Calculated properties

| formula | symmetry | functional | ΔH<sub>f</sub> [eV per atom] |
|---|---|---|---|
| trigonal ZrNbInC | P-3m1, trigonal | r²SCAN+SOC | -0.70 |